When Ge on Mg's site in Mg2GeO4 (Pnma) (site 4c at 0.22 0.25 0.49) is calculated with r2SCAN with HSE06 band edges (remark: further charges may be stable), the transition level ε(2+/0) measured from the VBM is 3.70 eV and the transition level ε(2+/0) measured down from the CBM is 1.78 eV.

We ran HSE on S vacancy in MgZn3S4 (P-43m) and found that its transition level ε(2+/0) measured from the VBM is 1.89 eV, its transition level ε(2+/0) measured down from the CBM is 1.68 eV, its transition level ε(0/-) measured from the VBM is 3.24 eV, its transition level ε(0/-) measured down from the CBM is 0.33 eV, its transition level ε(-/2-) measured from the VBM is 3.54 eV and its transition level ε(-/2-) measured down from the CBM is 0.03 eV.

We ran HSE on Hg on Mg's site in Mg2HgS3 (Fdd2) (site 16b at 0.0 0.17 0.5) and found that its transition level ε(2+/0) measured from the VBM is 0.23 eV and its transition level ε(2+/0) measured down from the CBM is 2.52 eV.

When the point defect V_Ca in Ca₃O₁₂Te₂Zn₃ garnet is calculated with r2SCAN with HSE06 band edges, the transition level ε(2+/+) measured from the VBM is 0.51 eV, the transition level ε(2+/+) measured down from the CBM is 3.72 eV, the transition level ε(-/2-) measured from the VBM is 1.74 eV and the transition level ε(-/2-) measured down from the CBM is 2.49 eV.

When S on O's site in θ-Al2O3 (C2/m) (site 4i at 0.16 0 0.61) is calculated with r2SCAN with HSE06 band edges (remark: further charges may be stable), the transition level ε(4+/2+) measured from the VBM is 0.66 eV, the transition level ε(4+/2+) measured down from the CBM is 5.90 eV, the transition level ε(2+/+) measured from the VBM is 1.15 eV, the transition level ε(2+/+) measured down from the CBM is 5.42 eV, the transition level ε(+/0) measured from the VBM is 1.36 eV and the transition level ε(+/0) measured down from the CBM is 5.21 eV.

When the point defect Auᵢ in Au₂O₄Sr (I4₁/a) is calculated with HSE, the transition level ε(+/0) measured from the VBM is 2.56 eV, the transition level ε(+/0) measured down from the CBM is 0.70 eV, the transition level ε(0/-) measured from the VBM is 2.95 eV and the transition level ε(0/-) measured down from the CBM is 0.30 eV.

When K on Ba's site in BaAl4O7 (Pnma) is calculated with DD-RSH-CAM (remark: further charges may be stable), the transition level ε(0/-) measured from the VBM is 2.46 eV and the transition level ε(0/-) measured down from the CBM is 5.90 eV.

We ran DD-RSH-CAM on interstitial W in ZnTe (F-43m) and found that its transition level ε(3+/2+) measured from the VBM is 0.54 eV, its transition level ε(3+/2+) measured down from the CBM is 2.26 eV, its transition level ε(2+/+) measured from the VBM is 1.13 eV, its transition level ε(2+/+) measured down from the CBM is 1.68 eV, its transition level ε(+/0) measured from the VBM is 1.73 eV and its transition level ε(+/0) measured down from the CBM is 1.07 eV.

We ran HSE on O vacancy in C2H6O2 (P212121) (site 4a at 0.01 0.65 0.89) and found that its transition level ε(2+/0) measured from the VBM is 1.53 eV and its transition level ε(2+/0) measured down from the CBM is 5.91 eV.

When the point defect V_S in P₂S₆Zr (P4₂/m) (4j site at (0.18, 0.84, 0)) is calculated with HSE (remark: From another starting structure this defect rearranged the whole cell, so a lower form exists, its energies are upper limits, and its levels may be wrong), the transition level ε(+/0) measured from the VBM is 0.36 eV and the transition level ε(+/0) measured down from the CBM is 2.15 eV.

When the point defect V_Sb in Cd₂K₃O₆Sb (C2/m) is calculated with HSE, the transition level ε(4-/5-) measured from the VBM is 3.00 eV and the transition level ε(4-/5-) measured down from the CBM is 0.33 eV.

We ran DD-RSH-CAM on Br on O's site in Y3O4Br (Cmcm) (site 4c at 0 0.57 0.25) (remark: further charges may be stable) and found that its transition level ε(+/0) measured from the VBM is 6.10 eV, its transition level ε(+/0) measured down from the CBM is 1.09 eV, its transition level ε(0/-) measured from the VBM is 6.38 eV and its transition level ε(0/-) measured down from the CBM is 0.81 eV.

We ran r2SCAN with HSE06 band edges on the point defect V_B in B₂InO₆Sc (R-3) and found that its transition level ε(2-/3-) measured from the VBM is 3.19 eV and its transition level ε(2-/3-) measured down from the CBM is 2.78 eV.

We ran HSE on the point defect F_Te in Cu₂Ga₂STe₃ (C2) (site at 0 0.73 0, multiplicity 2, Wyckoff letter a) and found that its transition level ε(+/-) measured from the VBM is 0.76 eV and its transition level ε(+/-) measured down from the CBM is 0.71 eV.

When the point defect V_As in Al₃As₅Ba₃ (R-3c) (Wyckoff 18e, x = 0.63, y = 0, z = 0.25) is calculated with DD-RSH-CAM (remark: further charges may be stable), the transition level ε(3+/+) measured from the VBM is 0.21 eV, the transition level ε(3+/+) measured down from the CBM is 1.89 eV, the transition level ε(+/0) measured from the VBM is 1.52 eV, the transition level ε(+/0) measured down from the CBM is 0.57 eV, the transition level ε(0/-) measured from the VBM is 1.63 eV and the transition level ε(0/-) measured down from the CBM is 0.46 eV.

We ran HSE on the point defect Hᵢ in CaF₆Sn (R-3) (remark: further charges may be stable) and found that its transition level ε(+/-) measured from the VBM is 6.35 eV and its transition level ε(+/-) measured down from the CBM is 1.80 eV.